Relaxed structures from a DFT study of interstitial O near the interface of amorphous Al2O3 on amorphous SiO2

They can include metastable forms and reference structures, such as a clean host or a free molecule. Learned potentials proposed many of the starting structures, and made any amorphous part.

A periodic cell (Al52O149Si35), relaxed in r2SCAN:
236
Lattice="11 0 0 0 11 0 0 0 24.3453" pbc="T T T"
O 3.51 1.213 0.093
Al 2.447 2.596 0.095
Al 2.159 8.755 0.095
O 3.883 9.286 0.196
O 0.823 1.935 0.263
O 2.925 6.098 0.339
Si 6.996 7.334 0.304
Si 8.871 5.211 0.432
Al 6.015 4.513 0.535
Al 10.445 2.889 0.791
O 1.734 10.335 0.848
Al 0.19 0.348 0.908
O 7.707 4.319 1.201
O 6.058 6.38 1.244
Al 9.798 7.811 1.155
O 8.023 8.284 1.211
O 9.562 1.438 1.253
Al 3.461 10.778 1.336
O 5.147 0.457 1.683
O 9.564 6.077 1.651
O 1.87 8.021 1.685
O 2.726 3.268 1.762
Al 2.411 6.406 1.949
O 5.458 4.045 2.138
O 10.902 3.565 2.357
O 10.511 8.609 2.482
O 0.343 0.016 2.692
Al 8.541 1.242 2.655
Al 1.255 9.408 2.704
O 7.503 10.839 2.74
Al 7.413 9.093 2.802
Al 4.091 3.368 2.858
Al 5.473 6.731 2.922
Al 7.188 4.125 3.031
Al 10.356 5.192 2.99
O 1.293 5.452 2.963
O 5.867 8.39 3.017
O 3.021 10.224 3.019
O 7.15 2.292 3.115
Al 1.529 3.604 3.084
Al 5.933 0.917 3.22
O 3.717 6.453 3.194
O 8.812 4.447 3.714
O 4.492 1.997 3.849
O 6.36 5.553 3.984
Al 0.255 0.983 4.12
O 9.525 1.416 4.099
O 1.633 2.073 4.059
O 8.44 8.436 4.057
O 3.036 4.046 4.199
Al 10.242 8.081 4.246
O 10.239 6.335 4.31
O 1.003 8.68 4.391
Al 3.862 10.331 4.555
O 5.572 10.82 4.623
Al 3.046 5.778 4.735
Al 3.17 2.252 5.103
Al 9.155 5.251 5.34
O 10.842 3.253 5.514
O 3.563 8.834 5.494
Al 9.328 2.386 5.55
O 0.225 10.941 5.576
O 3.006 0.495 5.65
O 4.379 5.715 5.831
Al 6.218 5.963 5.787
Al 7.898 8.249 5.754
Al 1.87 8.373 5.853
O 8.017 6.437 6.004
O 1.973 6.614 6.035
O 8.349 3.728 6.107
O 6.1 7.756 6.141
O 7.973 10.057 6.103
Al 6.501 0.063 6.174
O 9.87 8.385 6.173
O 6.564 1.716 6.545
Al 9.687 10.415 6.501
Al 1.608 0.135 6.657
O 3.467 3.025 6.695
O 10.319 5.512 6.716
Al 4.717 8.596 6.81
O 9.422 1.228 6.856
Al 10.947 3.945 7.085
O 6.076 4.644 7.071
Al 7.078 3.207 7.178
O 5.594 10.048 7.231
Al 4.314 4.594 7.298
O 1.707 9.469 7.323
Al 9.82 6.953 7.594
O 1.272 1.462 7.749
O 1.523 4.272 7.706
Al 1.817 5.993 7.768
O 10.153 10.458 8.234
Al 2.485 2.841 8.287
O 3.494 5.898 8.343
Al 10.498 1.31 8.385
O 10.12 3.119 8.429
O 0.464 6.98 8.455
O 8.768 8.124 8.53
O 4.006 8.752 8.467
O 8.71 5.692 8.752
O 7.33 3.297 8.979
O 4.221 3.627 8.982
Al 2.436 9.358 8.995
Al 5.713 9.608 8.966
Al 8.938 9.708 9.26
O 7.324 10.395 9.312
Al 8.955 4.052 9.379
Al 7.744 7 9.415
O 6.221 7.925 9.63
O 5.052 0.11 9.704
Al 5.798 3.649 9.86
O 2.419 10.845 9.947
O 1.899 2.735 9.967
Al 3.675 5.349 10.149
O 10.821 1.022 10.218
O 1.736 5.451 10.234
Al 0.671 6.876 10.239
O 1.894 8.206 10.3
O 5.591 5.29 10.407
Al 6.661 0.636 10.513
Al 1.575 1.228 10.824
O 8.279 1.23 10.935
O 9.767 4.153 10.922
O 9.49 9.865 10.883
O 5.893 2.397 11.122
O 3.998 6.881 11.121
Al 4.019 10.818 11.092
Si 9.63 0.414 11.245
O 7.775 6.741 11.15
Al 5.853 6.969 11.231
O 10.314 7.248 11.197
Al 1.496 3.952 11.315
Si 2.92 7.985 11.624
O 3.314 4.143 11.702
O 3.668 9.33 11.889
O 5.807 10.895 11.936
O 3.087 0.989 12.036
O 0.929 2.348 12.22
Si 9.047 7.069 12.166
O 7.579 3.967 12.258
Si 9.16 4.282 12.42
Si 6.423 2.943 12.618
O 0.896 4.924 12.666
O 10.152 0.622 12.76
O 1.991 7.361 12.766
O 6.003 7.736 12.816
O 9.249 5.747 13.071
O 8.566 8.23 13.182
Si 10.775 2.006 13.348
Si 3.698 4.012 13.296
O 9.718 3.192 13.444
O 5.302 3.846 13.358
Si 6.073 0.219 13.501
O 6.841 1.664 13.521
Si 1.654 5.978 13.586
Si 3.217 1.088 13.675
Si 7.065 8.387 13.833
O 3.095 2.669 14.007
O 3.086 5.305 14.062
O 6.867 9.994 14.142
O 4.623 0.474 14.171
O 2.08 0.169 14.355
O 0.726 6.451 14.795
O 0.171 1.75 14.888
O 7.003 7.716 15.309
Si 1.074 0.594 15.557
O 0.208 10.381 16.138
Si 0.057 6.492 16.242
O 9.843 5.431 16.424
O 10.453 7.963 16.543
O 1.97 1.208 16.734
Si 6.874 7.796 16.914
O 1.201 6.126 17.306
Si 10.733 9.357 17.299
O 5.449 7.17 17.364
O 7.084 9.375 17.385
O 8.198 1.135 17.561
O 7.877 6.72 17.589
O 1.635 3.565 17.743
Si 8.904 5.495 17.747
O 8.261 3.984 17.896
O 3.14 8.016 17.9
Si 1.891 2.026 18.105
O 9.459 9.928 18.094
Si 7.984 10.56 18.102
Si 1.899 5.066 18.281
O 3.482 5.442 18.287
Si 4.225 6.899 18.355
Si 8.064 2.493 18.513
O 0.81 9.128 18.465
O 3.297 1.893 18.898
O 9.816 5.976 19.008
Si 2.304 8.884 18.959
O 0.779 1.307 19.082
O 6.552 2.308 19.108
O 3.049 10.297 19.077
O 7.324 10.829 19.582
O 1.176 5.13 19.738
O 9.103 2.375 19.787
Si 3.417 0.617 19.894
O 4.645 7.108 19.922
Si 6.384 1.05 20.127
Si 10.734 5.631 20.298
O 4.916 0.494 20.375
O 2.315 8.089 20.37
Si 0.818 1.165 20.72
O 2.354 0.814 21.12
Si 9.782 3.009 21.128
O 9.774 4.593 21.095
Si 3.62 7.487 21.142
O 0.34 2.599 21.274
O 10.795 0.123 21.387
O 0.078 6.708 21.414
O 6.747 1.662 21.571
O 4.279 8.707 21.99
O 9.901 8.832 22.006
O 3.288 6.21 22.064
O 9.023 2.47 22.46
Si 9.928 10.344 22.523
Si 0.014 7.794 22.583
O 8.407 10.92 22.602
Si 7.847 1.405 22.671
O 1.468 8.413 22.925
O 5.553 10.76 23.237
O 2.639 3.867 23.308
Si 4.994 9.279 23.304
Si 3.447 5.261 23.385
O 5.02 4.939 23.571
O 6.184 8.23 23.644
O 7.95 6.232 23.891
O 6.026 2.716 24.013
O 10.465 7.304 24.017
O 10.446 10.363 24.035
O 7.157 1.704 24.214
O 9.934 4.224 24.169
Al 5.287 1.071 24.337

A periodic cell (Al52O149Si35), relaxed in r2SCAN:
236
Lattice="11 0 0 0 11 0 0 0 24.3453" pbc="T T T"
Al 2.335 2.779 0.022
Al 5.512 1.223 0.146
O 0.695 2.192 0.112
O 3.837 9.181 0.205
O 2.915 6.359 0.277
Si 6.903 7.456 0.328
Si 8.631 5.255 0.472
O 4.997 2.848 0.665
Al 5.73 4.569 0.693
Al 0.323 0.562 0.817
Al 10.298 2.971 0.77
O 2.312 0.391 0.866
O 7.45 4.392 1.232
O 5.915 6.549 1.244
Al 9.703 7.793 1.219
O 9.62 1.408 1.258
O 7.953 8.363 1.27
O 1.849 8.146 1.618
Al 3.642 10.399 1.553
O 5.07 0.39 1.713
O 2.605 3.382 1.699
O 9.365 6.09 1.691
Al 2.342 6.474 2.029
Al 4.227 3.096 2.289
O 10.799 3.571 2.355
O 5.247 4.505 2.447
O 0.479 10.882 2.502
Al 8.454 1.274 2.567
O 10.461 8.511 2.58
O 1.119 5.516 2.761
Al 1.151 9.241 2.849
O 7.418 10.866 2.788
Al 7.307 9.103 2.879
Al 10.253 5.189 2.964
Al 5.386 6.694 2.985
O 7.043 2.347 3.053
Al 1.463 3.654 3.077
Al 7.071 4.227 3.114
O 5.74 8.412 3.067
O 2.972 9.978 3.112
Al 5.876 0.938 3.27
O 3.581 6.545 3.297
O 4.402 2.058 3.694
O 8.735 4.417 3.726
Al 0.243 0.899 3.949
O 1.576 2.013 3.89
O 9.515 1.382 3.988
O 6.464 5.729 4.097
O 8.348 8.414 4.109
O 2.688 4.105 4.348
O 10.178 6.283 4.335
Al 10.149 8.019 4.332
O 0.952 8.56 4.481
Al 3.811 10.303 4.635
O 5.496 10.864 4.663
Al 3.016 5.751 4.844
Al 3.082 2.368 4.978
Al 9.12 5.221 5.369
Al 9.348 2.38 5.451
O 10.837 3.274 5.451
O 0.198 10.909 5.46
O 2.942 0.548 5.574
O 3.525 8.825 5.584
Al 7.864 8.261 5.832
O 4.405 5.683 5.851
Al 6.23 5.984 5.876
Al 1.837 8.34 5.951
O 8.337 3.687 6.086
O 8.055 6.454 6.141
O 1.974 6.601 6.146
O 7.924 10.074 6.124
Al 6.452 0.07 6.214
O 6.092 7.755 6.248
O 9.824 8.409 6.176
Al 9.658 10.424 6.459
Al 1.559 0.163 6.58
O 6.527 1.718 6.571
O 3.475 2.995 6.663
O 10.301 5.473 6.736
O 9.441 1.233 6.772
Al 4.684 8.577 6.881
Al 10.96 3.913 7.047
O 6.094 4.639 7.12
Al 7.088 3.191 7.191
Al 4.319 4.548 7.302
O 1.659 9.521 7.335
O 5.54 10.053 7.259
Al 9.736 6.887 7.609
O 1.238 1.46 7.707
O 1.523 4.241 7.699
Al 1.796 5.955 7.875
O 10.104 10.476 8.201
Al 2.492 2.812 8.252
Al 10.477 1.309 8.351
O 10.103 3.108 8.4
O 3.508 5.868 8.362
O 0.405 6.979 8.464
O 8.717 8.122 8.524
O 3.961 8.758 8.518
O 8.685 5.691 8.788
O 7.343 3.281 8.992
O 4.235 3.584 8.966
Al 2.39 9.394 9.005
Al 5.686 9.621 8.997
Al 8.911 9.71 9.242
O 7.301 10.403 9.317
Al 8.962 4.042 9.377
Al 7.706 7.004 9.433
O 5.035 0.13 9.714
O 6.187 7.937 9.655
Al 5.799 3.65 9.849
O 1.887 2.746 9.937
O 2.398 10.87 9.955
O 10.807 1.032 10.192
Al 3.678 5.354 10.155
O 1.707 5.477 10.179
Al 0.628 6.903 10.24
O 1.858 8.226 10.306
O 5.577 5.293 10.411
Al 6.648 0.651 10.519
Al 1.558 1.253 10.81
O 8.27 1.234 10.939
O 9.784 4.162 10.916
O 9.487 9.872 10.857
O 5.886 2.402 11.117
O 3.97 6.888 11.136
Al 4 10.836 11.095
Si 9.627 0.419 11.226
O 7.743 6.751 11.168
O 10.281 7.267 11.206
Al 1.466 3.973 11.276
Al 5.825 6.979 11.255
Si 2.892 8.002 11.625
O 3.288 4.164 11.673
O 3.649 9.344 11.883
O 5.797 10.902 11.943
O 3.083 1.023 12.025
O 0.915 2.377 12.193
O 7.576 3.975 12.23
Si 9.02 7.084 12.175
Si 9.155 4.296 12.408
Si 6.418 2.956 12.606
O 0.886 4.961 12.63
O 10.163 0.632 12.739
O 1.964 7.392 12.777
O 5.981 7.746 12.839
O 9.231 5.757 13.072
O 8.547 8.253 13.182
Si 10.769 2.025 13.325
O 5.29 3.868 13.325
Si 3.686 4.032 13.267
O 9.703 3.203 13.43
Si 6.061 0.236 13.506
O 6.83 1.683 13.52
Si 1.641 5.994 13.577
Si 3.21 1.115 13.661
Si 7.052 8.403 13.846
O 3.084 2.696 13.989
O 3.081 5.327 14.032
O 4.611 0.502 14.171
O 6.844 10.008 14.158
O 2.066 0.191 14.322
O 0.73 6.418 14.818
O 0.177 1.794 14.864
O 7.033 7.721 15.317
Si 1.075 0.634 15.528
O 0.187 10.432 16.096
Si 0.075 6.505 16.27
O 9.871 5.442 16.487
O 10.484 7.99 16.53
O 2 1.25 16.683
Si 6.902 7.798 16.921
O 5.471 7.16 17.342
Si 10.745 9.401 17.261
O 1.216 6.176 17.352
O 7.096 9.375 17.392
O 8.193 1.144 17.59
O 7.897 6.725 17.614
O 1.701 3.615 17.721
Si 8.923 5.5 17.805
O 3.163 8.054 17.838
O 8.296 3.983 17.961
Si 1.956 2.069 18.057
O 9.472 9.937 18.076
Si 7.994 10.561 18.115
Si 1.911 5.102 18.316
Si 4.242 6.95 18.334
O 3.49 5.5 18.356
O 0.863 9.238 18.397
Si 8.104 2.485 18.573
O 3.369 1.924 18.839
Si 2.348 8.962 18.88
O 0.836 1.359 19.021
O 3.162 10.335 19.001
O 9.811 5.989 19.081
O 6.616 2.315 19.22
O 7.351 10.794 19.601
Si 3.495 0.654 19.844
O 9.163 2.318 19.819
O 1.172 5.12 19.766
O 4.679 7.244 19.889
Si 6.467 1.029 20.21
O 2.319 8.183 20.308
O 4.964 0.538 20.405
Si 10.724 5.582 20.359
Si 0.873 1.173 20.65
O 2.408 0.824 21.045
O 9.771 4.52 21.123
Si 3.636 7.628 21.076
O 10.845 0.092 21.237
Si 9.817 2.933 21.184
O 0.4 2.579 21.273
O 0.063 6.614 21.525
O 6.883 1.526 21.666
O 3.319 6.354 22.019
O 4.258 8.83 21.977
O 10.016 8.839 22.04
O 9.13 2.36 22.53
Si 10.116 10.369 22.5
Si 0.036 7.754 22.643
O 8.589 10.843 22.73
Si 7.933 1.307 22.857
O 1.533 8.315 22.902
O 2.619 4.07 23.278
Si 3.496 5.398 23.307
Si 4.955 9.41 23.292
O 5.333 10.928 23.328
O 5.046 5.134 23.565
O 6.185 8.419 23.642
O 7.865 6.37 23.918
O 10.899 10.473 23.907
O 10.507 7.368 24.121
O 3.09 1.147 24.184
O 9.681 4.278 24.191
O 7.211 1.583 24.258
Al 2.43 8.092 24.302

A periodic cell (Al52O149Si35, charge -1, net moment 1 μB), relaxed in r2SCAN:
236
Lattice="11 0 0 0 11 0 0 0 24.3453" pbc="T T T"
Al 5.474 1.16 0.121
Al 2.414 2.676 0.081
Al 2.128 8.799 0.054
O 3.477 1.232 0.173
O 0.794 1.997 0.211
O 3.867 9.249 0.197
Si 6.937 7.415 0.301
O 2.983 6.085 0.373
Si 8.696 5.206 0.469
Al 5.763 4.633 0.702
O 1.762 10.421 0.729
Al 0.178 0.381 0.841
O 5.047 2.819 0.795
Al 10.403 2.912 0.791
O 7.493 4.378 1.241
O 5.953 6.519 1.239
Al 9.727 7.79 1.18
O 7.971 8.333 1.244
O 9.577 1.44 1.268
Al 3.476 10.714 1.346
O 1.839 8.071 1.64
O 5.138 0.322 1.718
O 2.632 3.351 1.736
O 9.437 6.07 1.667
Al 2.394 6.452 1.955
Al 4.234 3.139 2.39
O 10.865 3.581 2.359
O 5.317 4.497 2.473
O 10.479 8.569 2.501
Al 8.481 1.295 2.613
O 0.321 10.974 2.627
Al 1.208 9.377 2.731
Al 7.353 9.112 2.843
O 7.47 10.872 2.789
O 1.2 5.516 2.858
Al 10.326 5.213 2.967
Al 5.424 6.708 2.98
O 2.965 10.199 3.015
O 7.064 2.352 3.08
Al 1.516 3.669 3.099
Al 7.127 4.218 3.116
O 5.825 8.389 3.11
Al 5.907 0.915 3.23
O 3.638 6.554 3.268
O 4.426 2.028 3.722
O 8.792 4.436 3.736
Al 0.219 0.989 4.034
O 1.596 2.055 3.961
O 9.485 1.442 4.061
O 6.5 5.723 4.112
O 8.408 8.47 4.09
O 2.819 4.099 4.323
O 10.187 6.35 4.308
Al 10.205 8.094 4.262
O 0.972 8.681 4.408
Al 3.817 10.384 4.543
O 5.527 10.877 4.654
Al 3.048 5.781 4.777
Al 3.121 2.375 5.007
Al 9.13 5.286 5.346
Al 9.325 2.419 5.516
O 10.851 3.248 5.508
O 3.545 8.896 5.507
O 0.199 10.978 5.531
O 2.978 0.577 5.603
Al 7.892 8.307 5.792
O 4.405 5.734 5.852
Al 6.235 6.029 5.876
Al 1.86 8.405 5.861
O 8.347 3.76 6.118
O 8.075 6.508 6.147
O 1.983 6.658 6.067
O 7.946 10.109 6.126
Al 6.472 0.114 6.19
O 6.109 7.805 6.224
O 9.858 8.444 6.173
Al 9.676 10.455 6.48
Al 1.591 0.195 6.601
O 6.546 1.765 6.562
O 3.484 3.034 6.693
O 10.33 5.517 6.707
O 9.411 1.266 6.837
Al 4.698 8.656 6.812
Al 10.952 3.95 7.069
O 6.089 4.691 7.138
Al 7.083 3.242 7.197
Al 4.312 4.603 7.301
O 1.69 9.532 7.31
O 5.565 10.106 7.252
Al 9.755 6.946 7.562
O 1.257 1.484 7.74
O 1.52 4.288 7.708
Al 1.796 6.013 7.768
O 10.129 10.495 8.223
Al 2.484 2.855 8.265
Al 10.486 1.336 8.367
O 10.119 3.142 8.429
O 3.476 5.908 8.353
O 0.426 6.995 8.448
O 8.748 8.144 8.534
O 3.986 8.782 8.474
O 8.704 5.71 8.776
O 7.338 3.31 9.002
O 4.221 3.646 8.996
Al 2.41 9.395 8.98
Al 5.698 9.629 8.975
Al 8.927 9.731 9.248
O 7.311 10.412 9.325
Al 8.961 4.07 9.386
Al 7.731 7.022 9.424
O 6.205 7.947 9.649
O 5.041 0.13 9.719
Al 5.798 3.67 9.865
O 1.895 2.759 9.957
O 2.405 10.866 9.954
Al 3.664 5.362 10.142
O 10.809 1.048 10.211
O 1.714 5.478 10.245
Al 0.645 6.901 10.221
O 1.873 8.231 10.291
O 5.584 5.308 10.425
Al 6.65 0.651 10.524
Al 1.564 1.256 10.81
O 9.765 4.168 10.934
O 9.491 9.883 10.871
O 8.268 1.242 10.953
O 5.889 2.413 11.129
O 3.98 6.899 11.12
Al 3.999 10.831 11.094
Si 9.627 0.43 11.238
O 7.763 6.761 11.161
Al 5.835 6.986 11.239
O 10.306 7.267 11.211
Al 1.483 3.976 11.31
Si 2.896 8.001 11.615
O 3.303 4.16 11.701
O 3.646 9.345 11.893
O 5.797 10.903 11.947
O 3.086 1.018 12.031
O 0.922 2.367 12.213
Si 9.036 7.087 12.173
O 7.574 3.98 12.275
Si 9.155 4.298 12.429
Si 6.417 2.953 12.624
O 0.893 4.932 12.683
O 10.154 0.636 12.754
O 1.976 7.377 12.767
O 5.988 7.743 12.831
O 9.24 5.764 13.08
O 8.552 8.246 13.191
Si 10.773 2.021 13.343
Si 3.689 4.027 13.292
O 9.713 3.205 13.449
O 5.292 3.853 13.361
Si 6.06 0.228 13.51
O 6.831 1.673 13.53
Si 1.653 5.993 13.591
Si 3.207 1.108 13.669
Si 7.052 8.393 13.848
O 3.082 2.687 14.007
O 3.092 5.326 14.058
O 4.609 0.493 14.176
O 6.844 9.999 14.159
O 2.065 0.179 14.33
O 0.745 6.453 14.822
O 0.171 1.769 14.882
O 7.003 7.711 15.32
Si 1.074 0.608 15.544
O 0.199 10.402 16.124
Si 0.077 6.496 16.27
O 9.868 5.434 16.455
O 10.476 7.972 16.552
O 1.997 1.221 16.699
Si 6.889 7.784 16.93
O 1.212 6.133 17.345
Si 10.744 9.377 17.294
O 5.469 7.144 17.381
O 7.097 9.362 17.39
O 8.207 1.126 17.549
O 7.902 6.714 17.598
O 1.66 3.568 17.735
Si 8.921 5.48 17.777
O 8.278 3.97 17.894
O 3.154 8.004 17.877
Si 1.916 2.024 18.083
O 9.467 9.926 18.095
Si 7.989 10.559 18.11
Si 1.905 5.059 18.312
O 3.488 5.441 18.325
Si 4.235 6.898 18.369
O 0.849 9.178 18.436
Si 8.079 2.477 18.518
O 3.317 1.887 18.881
Si 2.335 8.898 18.931
O 0.798 1.286 19.028
O 3.125 10.288 19.03
O 6.564 2.305 19.098
O 9.811 5.939 19.059
O 7.323 10.828 19.576
O 9.118 2.34 19.78
O 1.171 5.091 19.76
Si 3.451 0.607 19.875
O 4.649 7.143 19.929
Si 6.415 1.067 20.154
O 2.313 8.109 20.344
O 4.938 0.516 20.384
Si 10.727 5.565 20.351
Si 0.819 1.11 20.665
O 2.356 0.76 21.074
O 9.778 4.509 21.13
Si 3.617 7.533 21.144
O 0.362 2.538 21.245
Si 9.786 2.918 21.161
O 10.785 0.046 21.262
O 0.075 6.627 21.48
O 6.802 1.696 21.568
O 4.265 8.765 21.974
O 9.908 8.783 21.976
O 3.284 6.26 22.066
Si 9.895 10.321 22.43
O 8.366 10.835 22.445
O 9.095 2.32 22.487
Si 0.005 7.768 22.602
Si 7.826 1.329 22.751
O 1.469 8.389 22.892
O 2.688 3.906 23.267
Si 4.962 9.355 23.297
O 5.396 10.869 23.255
Si 3.495 5.304 23.375
O 5.083 5.032 23.53
O 6.202 8.355 23.616
O 7.9 6.308 23.916
O 10.447 10.435 23.93
O 10.472 7.349 24.062
O 7.151 1.593 24.17
O 9.747 4.208 24.207

A periodic cell (Al52O149Si35, charge -2), relaxed in r2SCAN:
236
Lattice="11 0 0 0 11 0 0 0 24.3453" pbc="T T T"
O 3.45 1.115 0.134
Al 5.373 1.183 0.113
Al 2.492 2.571 0.094
Al 2.143 8.691 0.087
O 0.827 1.958 0.242
O 3.855 9.218 0.186
Si 6.95 7.378 0.288
O 2.993 6.056 0.357
Si 8.735 5.178 0.475
Al 5.81 4.564 0.698
Al 0.174 0.35 0.845
O 5.165 2.869 0.785
Al 10.441 2.884 0.8
O 1.672 10.258 0.831
O 5.988 6.483 1.229
Al 9.732 7.768 1.17
O 7.98 8.303 1.234
O 9.574 1.429 1.259
O 7.547 4.362 1.271
Al 3.45 10.722 1.292
O 5.132 0.299 1.723
O 2.695 3.325 1.747
O 9.493 6.046 1.662
O 1.858 7.979 1.675
Al 2.437 6.384 1.964
Al 4.331 3.119 2.331
O 10.903 3.548 2.368
O 5.344 4.547 2.511
O 10.489 8.579 2.463
Al 8.49 1.26 2.607
Al 1.232 9.4 2.646
O 0.29 10.989 2.647
Al 7.348 9.072 2.833
O 7.48 10.835 2.789
O 1.232 5.474 2.879
Al 10.374 5.186 2.97
Al 5.463 6.584 2.977
O 2.973 10.205 2.995
O 7.088 2.327 3.095
Al 1.567 3.631 3.093
Al 7.165 4.185 3.129
O 5.865 8.28 3.149
Al 5.916 0.891 3.199
O 3.666 6.511 3.28
O 4.465 2.05 3.723
O 8.845 4.397 3.748
Al 0.224 1.002 4.044
O 1.631 2.023 3.962
O 9.476 1.421 4.073
O 8.435 8.468 4.082
O 6.586 5.676 4.172
Al 10.232 8.105 4.219
O 10.192 6.357 4.291
O 2.79 4.086 4.391
O 0.982 8.699 4.371
Al 3.824 10.382 4.51
O 5.538 10.863 4.642
Al 3.063 5.764 4.778
Al 3.153 2.368 4.997
Al 9.13 5.294 5.326
Al 9.32 2.403 5.515
O 10.877 3.166 5.53
O 3.558 8.893 5.487
O 0.208 10.983 5.544
O 3.01 0.567 5.607
Al 7.911 8.307 5.774
Al 1.868 8.408 5.817
O 4.423 5.721 5.862
Al 6.254 6.018 5.897
O 1.996 6.663 6.05
O 8.363 3.76 6.131
O 7.954 10.101 6.127
Al 6.478 0.108 6.17
O 8.123 6.522 6.195
O 6.132 7.792 6.237
O 9.88 8.448 6.168
Al 9.69 10.442 6.471
Al 1.613 0.189 6.588
O 6.552 1.755 6.571
O 3.513 3.011 6.715
O 10.356 5.493 6.679
O 9.398 1.252 6.849
Al 4.71 8.653 6.785
Al 10.961 3.925 7.057
Al 7.095 3.232 7.198
O 6.103 4.686 7.171
O 5.576 10.101 7.243
Al 4.321 4.591 7.302
O 1.707 9.519 7.294
Al 9.749 6.931 7.515
O 1.526 4.273 7.705
Al 1.794 6.002 7.728
O 1.274 1.46 7.751
O 10.142 10.478 8.221
Al 2.487 2.839 8.257
O 3.466 5.894 8.349
Al 10.494 1.317 8.352
O 10.139 3.124 8.434
O 0.429 6.968 8.432
O 8.768 8.121 8.536
O 4.004 8.765 8.46
O 8.717 5.682 8.775
O 7.352 3.283 9.008
O 4.225 3.65 9.02
Al 2.421 9.37 8.957
Al 5.708 9.607 8.957
Al 8.939 9.71 9.236
O 7.32 10.387 9.325
Al 8.975 4.047 9.38
Al 7.749 6.998 9.414
O 6.22 7.924 9.642
O 5.049 0.104 9.716
Al 5.813 3.655 9.864
O 1.907 2.737 9.958
O 2.412 10.835 9.952
Al 3.669 5.332 10.127
O 10.814 1.028 10.209
Al 0.65 6.872 10.198
O 1.719 5.452 10.263
O 1.881 8.204 10.277
O 5.602 5.288 10.433
Al 6.657 0.624 10.517
Al 1.57 1.23 10.797
O 9.767 4.138 10.938
O 9.498 9.858 10.864
O 8.271 1.214 10.96
O 5.898 2.393 11.13
O 3.988 6.873 11.108
Al 4.001 10.799 11.084
Si 9.633 0.405 11.232
O 7.78 6.74 11.154
Al 5.846 6.965 11.224
O 10.328 7.239 11.216
Al 1.496 3.95 11.313
Si 2.901 7.97 11.601
O 3.312 4.132 11.708
O 3.648 9.315 11.89
O 5.803 10.876 11.943
O 3.096 0.989 12.027
O 0.931 2.335 12.212
Si 9.051 7.061 12.166
O 7.579 3.957 12.292
Si 9.162 4.271 12.431
Si 6.422 2.926 12.625
O 0.903 4.892 12.698
O 10.158 0.607 12.751
O 1.991 7.345 12.763
O 5.998 7.719 12.818
O 9.251 5.739 13.078
O 8.563 8.219 13.188
Si 10.78 1.991 13.339
Si 3.696 3.998 13.296
O 9.723 3.177 13.45
O 5.299 3.821 13.372
Si 6.066 0.2 13.504
O 6.836 1.644 13.531
Si 1.664 5.965 13.591
Si 3.214 1.078 13.663
Si 7.06 8.365 13.838
O 3.088 2.656 14.008
O 3.101 5.297 14.066
O 4.616 0.461 14.174
O 6.853 9.972 14.153
O 2.072 0.15 14.326
O 0.756 6.43 14.822
O 0.173 1.732 14.879
O 7.001 7.681 15.308
Si 1.085 0.581 15.544
O 0.224 10.371 16.134
Si 0.077 6.475 16.266
O 9.875 5.405 16.45
O 10.465 7.95 16.532
O 2.01 1.211 16.687
Si 6.889 7.757 16.919
O 1.208 6.13 17.349
Si 10.747 9.343 17.295
O 5.47 7.12 17.375
O 7.102 9.336 17.372
O 8.21 1.102 17.536
O 7.904 6.685 17.581
O 1.679 3.564 17.703
Si 8.921 5.451 17.77
O 8.27 3.944 17.878
O 3.168 7.999 17.881
Si 1.925 2.022 18.068
O 9.467 9.903 18.081
Si 7.989 10.536 18.098
Si 1.901 5.047 18.311
O 3.482 5.432 18.324
Si 4.24 6.883 18.376
O 0.835 9.11 18.442
Si 8.07 2.451 18.512
O 3.323 1.873 18.865
Si 2.328 8.865 18.944
O 0.794 1.308 19.009
O 3.073 10.279 19.03
O 6.551 2.269 19.075
O 9.805 5.913 19.052
O 7.317 10.8 19.556
O 1.153 5.052 19.75
O 9.103 2.324 19.773
Si 3.436 0.595 19.868
O 4.662 7.115 19.929
Si 6.404 1.035 20.142
O 4.929 0.47 20.347
O 2.325 8.061 20.344
Si 10.713 5.536 20.354
Si 0.807 1.121 20.649
O 2.343 0.776 21.058
O 9.747 4.49 21.123
O 10.767 0.042 21.197
O 0.335 2.535 21.244
Si 9.752 2.897 21.171
Si 3.629 7.487 21.16
O 6.784 1.67 21.547
O 0.071 6.601 21.473
O 9.951 8.781 21.936
O 4.277 8.722 21.973
O 3.298 6.197 22.055
Si 9.895 10.321 22.387
O 8.356 10.803 22.386
O 9.055 2.29 22.481
Si 0.023 7.758 22.589
Si 7.787 1.279 22.752
O 1.499 8.338 22.894
O 5.405 10.841 23.24
O 2.746 3.839 23.289
Si 4.966 9.336 23.3
Si 3.532 5.248 23.382
O 5.128 5.041 23.53
O 6.206 8.322 23.611
O 7.937 6.277 23.916
O 10.452 10.478 23.872
O 10.468 7.358 24.042
O 7.115 1.524 24.161
O 9.785 4.179 24.207
